First-principles data

Within r2SCAN shifted to the HSE06 gap, MgGe2O5 in P-1 is found to have a direct absorption onset at α = 1 μm⁻¹ of 5.06 eV, a calculated offset of the absorption onset above the band gap of 0.40 eV, a direct absorption onset at α = 10 μm⁻¹ of 5.97 eV, a direct contribution to the absorption coefficient at 589 nm of 0.00 per μm and an ideal solar conversion efficiency of a 0.5 micron thick PV cell without phonon-assisted absorption of 0.0 %.
mercuric sulfate in Pmn2_1 was studied in r2SCAN shifted to the HSE06 gap, where its direct absorption onset at α = 1 μm⁻¹ equals 4.50 eV, its calculated offset of the absorption onset above the band gap equals 1.31 eV, its direct absorption onset at α = 10 μm⁻¹ equals 5.11 eV, its direct contribution to the absorption coefficient at 589 nm equals 0.00 per μm and its ideal solar conversion efficiency of a 0.5 micron thick PV cell without phonon-assisted absorption equals 0.0 %.
Within r2SCAN+rVV10 shifted to the HSE06 gap, C20H16Cl2N4O8Pt in P-1 is found to have a direct absorption onset at α = 1 μm⁻¹ of 3.54 eV, a calculated offset of the absorption onset above the band gap of 0.10 eV, a direct absorption onset at α = 10 μm⁻¹ of 3.59 eV, a direct contribution to the absorption coefficient at 589 nm of 0.00 per μm and an ideal solar conversion efficiency of a 0.5 micron thick PV cell without phonon-assisted absorption of 1.1 %.
Cs2NaLiTe2 in P-4m2 was studied in r2SCAN+rVV10 shifted to the HSE06 gap, where its direct absorption onset at α = 1 μm⁻¹ equals 3.14 eV, its calculated offset of the absorption onset above the band gap equals 0.11 eV, its direct absorption onset at α = 10 μm⁻¹ equals 3.73 eV, its direct contribution to the absorption coefficient at 589 nm equals 0.00 per μm and its ideal solar conversion efficiency of a 0.5 micron thick PV cell without phonon-assisted absorption equals 3.0 %.
SrBr2·2H2O in C2/c was studied in r2SCAN shifted to the HSE06 gap, where its direct absorption onset at α = 1 μm⁻¹ equals 5.51 eV, its calculated offset of the absorption onset above the band gap equals 0.06 eV, its direct absorption onset at α = 10 μm⁻¹ equals 6.31 eV, its direct contribution to the absorption coefficient at 589 nm equals 0.00 per μm and its ideal solar conversion efficiency of a 0.5 micron thick PV cell without phonon-assisted absorption equals 0.0 %.
Rb(N2)(N3) in Pmmn was studied in r2SCAN+rVV10 shifted to the HSE06 gap, where its direct absorption onset at α = 1 μm⁻¹ equals 4.49 eV, its calculated offset of the absorption onset above the band gap equals 0.06 eV, its direct absorption onset at α = 10 μm⁻¹ equals 4.83 eV, its direct contribution to the absorption coefficient at 589 nm equals 0.00 per μm and its ideal solar conversion efficiency of a 0.5 micron thick PV cell without phonon-assisted absorption equals 0.0 %.
KNb13O33 in C2/m was studied in r2SCAN shifted to the HSE06 gap, where its direct absorption onset at α = 1 μm⁻¹ equals 4.24 eV, its calculated offset of the absorption onset above the band gap equals 1.02 eV, its direct absorption onset at α = 10 μm⁻¹ equals 4.43 eV, its direct contribution to the absorption coefficient at 589 nm equals 0.00 per μm and its ideal solar conversion efficiency of a 0.5 micron thick PV cell without phonon-assisted absorption equals 0.0 %.
C10H17Cl5ORuS2 in P-1 was studied in r2SCAN+rVV10 shifted to the HSE06 gap, where its direct absorption onset at α = 1 μm⁻¹ equals 4.33 eV, its calculated offset of the absorption onset above the band gap equals 0.22 eV, its direct absorption onset at α = 10 μm⁻¹ equals 5.35 eV, its direct contribution to the absorption coefficient at 589 nm equals 0.00 per μm and its ideal solar conversion efficiency of a 0.5 micron thick PV cell without phonon-assisted absorption equals 0.0 %.
Within r2SCAN shifted to the HSE06 gap, Ca3ZnO4 in P4/mmm is found to have a direct absorption onset at α = 1 μm⁻¹ of 4.30 eV, a calculated offset of the absorption onset above the band gap of 0.32 eV, a direct absorption onset at α = 10 μm⁻¹ of 4.87 eV, a direct contribution to the absorption coefficient at 589 nm of 0.00 per μm and an ideal solar conversion efficiency of a 0.5 micron thick PV cell without phonon-assisted absorption of 0.0 %.
Within r2SCAN+rVV10 shifted to the HSE06 gap, K2NdPmS4 in P2/m (remark: 4f levels left out) is found to have a direct absorption onset at α = 1 μm⁻¹ of 3.60 eV, a calculated offset of the absorption onset above the band gap of 0.48 eV, a direct absorption onset at α = 10 μm⁻¹ of 3.71 eV, a direct contribution to the absorption coefficient at 589 nm of 0.00 per μm and an ideal solar conversion efficiency of a 0.5 micron thick PV cell without phonon-assisted absorption of 0.8 %.
Within r2SCAN shifted to the HSE06 gap, Ba3Al2HfO8 in P-3m1 is found to have a direct absorption onset at α = 1 μm⁻¹ of 5.62 eV, a calculated offset of the absorption onset above the band gap of 0.11 eV, a direct absorption onset at α = 10 μm⁻¹ of 6.44 eV, a direct contribution to the absorption coefficient at 589 nm of 0.00 per μm and an ideal solar conversion efficiency of a 0.5 micron thick PV cell without phonon-assisted absorption of 0.0 %.
InIBr4 in C2/c was studied in r2SCAN+rVV10 shifted to the HSE06 gap, where its direct absorption onset at α = 1 μm⁻¹ equals 3.18 eV, its calculated offset of the absorption onset above the band gap equals 0.21 eV, its direct absorption onset at α = 10 μm⁻¹ equals 3.30 eV, its direct contribution to the absorption coefficient at 589 nm equals 0.00 per μm and its ideal solar conversion efficiency of a 0.5 micron thick PV cell without phonon-assisted absorption equals 2.7 %.
Within r2SCAN+rVV10 shifted to the HSE06 gap, C12H8N2O6S in Pmn2_1 is found to have a direct absorption onset at α = 1 μm⁻¹ of 3.96 eV, a calculated offset of the absorption onset above the band gap of 0.04 eV, a direct absorption onset at α = 10 μm⁻¹ of 4.12 eV, a direct contribution to the absorption coefficient at 589 nm of 0.00 per μm and an ideal solar conversion efficiency of a 0.5 micron thick PV cell without phonon-assisted absorption of 0.0 %.
Within r2SCAN shifted to the HSE06 gap, Ra2AgF8 in Immm is found to have a direct absorption onset at α = 1 μm⁻¹ of 3.20 eV, a calculated offset of the absorption onset above the band gap of 0.40 eV, a direct absorption onset at α = 10 μm⁻¹ of 4.08 eV, a direct contribution to the absorption coefficient at 589 nm of 0.00 per μm and an ideal solar conversion efficiency of a 0.5 micron thick PV cell without phonon-assisted absorption of 3.7 %.
SrCaCdF6 in P-31c was studied in r2SCAN shifted to the HSE06 gap, where its direct absorption onset at α = 1 μm⁻¹ equals 7.68 eV, its calculated offset of the absorption onset above the band gap equals 0.51 eV, its direct absorption onset at α = 10 μm⁻¹ equals 8.23 eV, its direct contribution to the absorption coefficient at 589 nm equals 0.00 per μm and its ideal solar conversion efficiency of a 0.5 micron thick PV cell without phonon-assisted absorption equals 0.0 %.
TlNbTeO6 in Ima2 was studied in r2SCAN shifted to the HSE06 gap, where its direct absorption onset at α = 1 μm⁻¹ equals 4.52 eV, its calculated offset of the absorption onset above the band gap equals 0.38 eV, its direct absorption onset at α = 10 μm⁻¹ equals 4.99 eV, its direct contribution to the absorption coefficient at 589 nm equals 0.00 per μm and its ideal solar conversion efficiency of a 0.5 micron thick PV cell without phonon-assisted absorption equals 0.0 %.
Within r2SCAN shifted to the HSE06 gap, Rb2Pu(BO3)2 in R-3m is found to have a direct absorption onset at α = 1 μm⁻¹ of 3.32 eV, a calculated offset of the absorption onset above the band gap of 0.52 eV, a direct absorption onset at α = 10 μm⁻¹ of 5.00 eV, a direct contribution to the absorption coefficient at 589 nm of 0.00 per μm and an ideal solar conversion efficiency of a 0.5 micron thick PV cell without phonon-assisted absorption of 1.9 %.
Mn4SiO4(TeO3)Br2 in P2_1/m was studied in r2SCAN+U+rVV10 shifted to the HSE06 gap, where its direct absorption onset at α = 1 μm⁻¹ equals 3.83 eV, its calculated offset of the absorption onset above the band gap equals 0.05 eV, its direct absorption onset at α = 10 μm⁻¹ equals 4.49 eV, its direct contribution to the absorption coefficient at 589 nm equals 0.00 per μm and its ideal solar conversion efficiency of a 0.5 micron thick PV cell without phonon-assisted absorption equals 0.2 %.
Cs2Pm2ZrS6 in C2/m was studied in r2SCAN+rVV10 shifted to the HSE06 gap (remark: 4f levels left out), where its direct absorption onset at α = 1 μm⁻¹ equals 3.36 eV, its calculated offset of the absorption onset above the band gap equals 0.54 eV, its direct absorption onset at α = 10 μm⁻¹ equals 3.53 eV, its direct contribution to the absorption coefficient at 589 nm equals 0.00 per μm and its ideal solar conversion efficiency of a 0.5 micron thick PV cell without phonon-assisted absorption equals 1.8 %.
Within r2SCAN shifted to the HSE06 gap, NaZnGaF6 in P-31c is found to have a direct absorption onset at α = 1 μm⁻¹ of 8.49 eV, a calculated offset of the absorption onset above the band gap of 0.97 eV, a direct absorption onset at α = 10 μm⁻¹ of 8.96 eV, a direct contribution to the absorption coefficient at 589 nm of 0.00 per μm and an ideal solar conversion efficiency of a 0.5 micron thick PV cell without phonon-assisted absorption of 0.0 %.
BaGe2O5 in Cmce was studied in r2SCAN shifted to the HSE06 gap, where its direct absorption onset at α = 1 μm⁻¹ equals 4.21 eV, its calculated offset of the absorption onset above the band gap equals 0.29 eV, its direct absorption onset at α = 10 μm⁻¹ equals 5.90 eV, its direct contribution to the absorption coefficient at 589 nm equals 0.00 per μm and its ideal solar conversion efficiency of a 0.5 micron thick PV cell without phonon-assisted absorption equals 0.0 %.
Within r2SCAN+rVV10 shifted to the HSE06 gap, NH4Cl·NH3 in Pca21 is found to have a direct absorption onset at α = 1 μm⁻¹ of 6.58 eV, a calculated offset of the absorption onset above the band gap of 0.35 eV, a direct absorption onset at α = 10 μm⁻¹ of 7.02 eV, a direct contribution to the absorption coefficient at 589 nm of 0.00 per μm and an ideal solar conversion efficiency of a 0.5 micron thick PV cell without phonon-assisted absorption of 0.0 %.
CaV2O2F8 in C2/m was studied in r2SCAN+rVV10 shifted to the HSE06 gap, where its direct absorption onset at α = 1 μm⁻¹ equals 5.38 eV, its calculated offset of the absorption onset above the band gap equals 0.13 eV, its direct absorption onset at α = 10 μm⁻¹ equals 6.26 eV, its direct contribution to the absorption coefficient at 589 nm equals 0.00 per μm and its ideal solar conversion efficiency of a 0.5 micron thick PV cell without phonon-assisted absorption equals 0.0 %.
K2TlCdF5 in Immm was studied in r2SCAN shifted to the HSE06 gap, where its direct absorption onset at α = 1 μm⁻¹ equals 6.36 eV, its calculated offset of the absorption onset above the band gap equals 0.35 eV, its direct absorption onset at α = 10 μm⁻¹ equals 6.51 eV, its direct contribution to the absorption coefficient at 589 nm equals 0.00 per μm and its ideal solar conversion efficiency of a 0.5 micron thick PV cell without phonon-assisted absorption equals 0.0 %.
C7H5FO3 in P2_1/c was studied in r2SCAN+rVV10 shifted to the HSE06 gap, where its direct absorption onset at α = 1 μm⁻¹ equals 3.77 eV, its calculated offset of the absorption onset above the band gap equals 0.02 eV, its direct absorption onset at α = 10 μm⁻¹ equals 3.99 eV, its direct contribution to the absorption coefficient at 589 nm equals 0.00 per μm and its ideal solar conversion efficiency of a 0.5 micron thick PV cell without phonon-assisted absorption equals 0.3 %.
ErYO2Br2 in P4mm was studied in r2SCAN+rVV10 shifted to the HSE06 gap (remark: 4f levels left out), where its direct absorption onset at α = 1 μm⁻¹ equals 6.05 eV, its calculated offset of the absorption onset above the band gap equals 0.47 eV, its direct absorption onset at α = 10 μm⁻¹ equals 6.49 eV, its direct contribution to the absorption coefficient at 589 nm equals 0.00 per μm and its ideal solar conversion efficiency of a 0.5 micron thick PV cell without phonon-assisted absorption equals 0.0 %.
C3H12BiCl3N6S3 in Cc was studied in r2SCAN shifted to the HSE06 gap+SOC, where its direct absorption onset at α = 1 μm⁻¹ equals 3.28 eV, its calculated offset of the absorption onset above the band gap equals 0.01 eV, its direct absorption onset at α = 10 μm⁻¹ equals 3.30 eV, its direct contribution to the absorption coefficient at 589 nm equals 0.00 per μm and its ideal solar conversion efficiency of a 0.5 micron thick PV cell without phonon-assisted absorption equals 2.4 %.
C14H15Cl2NS in P-1 was studied in r2SCAN+rVV10 shifted to the HSE06 gap, where its direct absorption onset at α = 1 μm⁻¹ equals 4.51 eV, its calculated offset of the absorption onset above the band gap equals 0.11 eV, its direct absorption onset at α = 10 μm⁻¹ equals 5.02 eV, its direct contribution to the absorption coefficient at 589 nm equals 0.00 per μm and its ideal solar conversion efficiency of a 0.5 micron thick PV cell without phonon-assisted absorption equals 0.0 %.
Within r2SCAN+rVV10 shifted to the HSE06 gap, C9H16B9CoP2 in P-1 is found to have a direct absorption onset at α = 1 μm⁻¹ of 3.24 eV, a calculated offset of the absorption onset above the band gap of 0.39 eV, a direct absorption onset at α = 10 μm⁻¹ of 3.48 eV, a direct contribution to the absorption coefficient at 589 nm of 0.00 per μm and an ideal solar conversion efficiency of a 0.5 micron thick PV cell without phonon-assisted absorption of 3.8 %.
Ba4CaZr5O15 in Cmmm was studied in r2SCAN shifted to the HSE06 gap, where its direct absorption onset at α = 1 μm⁻¹ equals 5.02 eV, its calculated offset of the absorption onset above the band gap equals 0.33 eV, its direct absorption onset at α = 10 μm⁻¹ equals 5.57 eV, its direct contribution to the absorption coefficient at 589 nm equals 0.00 per μm and its ideal solar conversion efficiency of a 0.5 micron thick PV cell without phonon-assisted absorption equals 0.0 %.
C2H5K2NO5S2 in P21/c was studied in r2SCAN+rVV10 shifted to the HSE06 gap, where its direct absorption onset at α = 1 μm⁻¹ equals 5.73 eV, its calculated offset of the absorption onset above the band gap equals 0.14 eV, its direct absorption onset at α = 10 μm⁻¹ equals 5.90 eV, its direct contribution to the absorption coefficient at 589 nm equals 0.00 per μm and its ideal solar conversion efficiency of a 0.5 micron thick PV cell without phonon-assisted absorption equals 0.0 %.
Rb2Pa(BO3)2 in R-3m was studied in r2SCAN shifted to the HSE06 gap, where its direct absorption onset at α = 1 μm⁻¹ equals 3.75 eV, its calculated offset of the absorption onset above the band gap equals 0.91 eV, its direct absorption onset at α = 10 μm⁻¹ equals 6.97 eV, its direct contribution to the absorption coefficient at 589 nm equals 0.00 per μm and its ideal solar conversion efficiency of a 0.5 micron thick PV cell without phonon-assisted absorption equals 1.3 %.